DFT results

[PET-OMat-S (machine-learned potential)] AgPtAu (#15): polycrystalline transverse sound velocity = 1.447 km/s, Debye characteristic temperature from elastic data = 189.5 K
[PET-OMAD-S (machine-learned potential)] Sc6AlGa3N10 (Amm2): polycrystalline transverse sound velocity = 5.464 km/s, Debye characteristic temperature from elastic data = 821.6 K
[PET-OMat-S (machine-learned potential)] V2SnMoO8 (Immm): polycrystalline transverse sound velocity = 4.256 km/s, Debye characteristic temperature from elastic data = 630.6 K
[PET-OMat-S (machine-learned potential)] MgZn3Si4N8 (P1): polycrystalline transverse sound velocity = 5.142 km/s, Debye characteristic temperature from elastic data = 771.6 K